Simulation summary

orthorhombic titanium disilicide (TiSi2) [Fddd], Fe interstitial migration, lattice constants ordered as a < b < c | DFT-r2SCAN | q_Bader(Fe) at the transition state: -0.35 e | local magnetic moment on Fe in the transition state: 2.11 μB | saddle-point relaxation volume: 17.2 Å3 | closest Fe-Si contact in the saddle-point configuration: 2.20 Å | closest Fe-Ti contact in the saddle-point configuration: 2.47 Å
cubic iridium (Ir) [Fm-3m], Ir-site Fe at the energy barrier top for 1/6[11-2] shear on (111) | DFT-r2SCAN | Bader charge on Fe at the site closest to the fault plane: 0.87 e | d_NN(Fe), site closest to fault plane: 2.647 Å | Bader charge of Fe far from the fault: 0.89 e | nearest-neighbor distance of Fe far from the fault: 2.7 Å | defect relaxation volume away from the fault, in the bulk-like region: -1.5 Å3
one Fe atom on suspended single-layer 1T-HfSe2 with a closest-spaced pair of V_Se, one per face, at the relaxed adatom position | r²SCAN+rVV10 | Bader partial charge of iron: -0.39 e | nearest-neighbour Fe–Se distance: 2.38 Å | nearest-neighbour Fe–Hf distance: 2.64 Å
hexagonal indium nitride (InN) [P6_3mc], Fe_In at the inversion domain boundary with the IDB* structure on the (10-10) plane, in the q = 0 charge state | DFT-r2SCAN | Bader charge on Fe at the site closest to the fault plane: 1.53 e | d_NN(Fe), site closest to fault plane: 1.994 Å | Bader charge of Fe far from the fault: 1.54 e | nearest-neighbor distance of Fe far from the fault: 1.995 Å | defect relaxation volume away from the fault, in the bulk-like region: -8.6 Å3
one Fe atom on free-standing monolayer h-BN with a 21.8° tilt boundary of pentagons and heptagons, with N-N bonds, where it lands from below | r²SCAN+rVV10 | Bader partial charge of iron: 0.24 e | μ_Fe (Hirshfeld): 3.92 μB | N↑ − N↓: 4 μB | nearest-neighbour Fe–N distance: 2.24 Å | nearest-neighbour Fe–B distance: 2.30 Å
cubic gallium antimonide (GaSb) [F-43m], Fe replacing Ga at the coherent twin interface with (111) twin plane, ortho-twin, in the 0 charge state | DFT-r2SCAN | Bader charge on Fe at the site closest to the fault plane: 0.55 e | d_NN(Fe), site closest to fault plane: 2.622 Å | Bader charge of Fe far from the fault: 0.55 e | nearest-neighbor distance of Fe far from the fault: 2.619 Å | defect relaxation volume away from the fault, in the bulk-like region: -1.8 Å3
orthorhombic nickel monosilicide (NiSi) [Pnma], Ni-site Fe | DFT-r2SCAN | partial charge on iron from Bader analysis: -0.46 e | μ(Fe): 0.0 μB | defect relaxation volume: -0.8 Å3 | shortest Fe-Si interatomic distance: 2.23 Å | shortest Fe-Ni interatomic distance: 2.65 Å
cubic copper (Cu) [Fm-3m], (111) cleavage through a layer of substitutional Fe on Cu sites, Γ_Fe = 4.52 nm⁻² (1 per 4 primitive 2D cells), cell charge q = 0, cleavage between atomic planes spaced by 2.06 Å, pre-cleavage state with Fe in the host | DFT-r2SCAN | partial charge on iron from Bader analysis: 0.40 e | shortest Fe-Cu interatomic distance: 2.527 Å | μ(Fe): 2.92 μB | length increase ΔL perpendicular to the sheet: 0.04 Å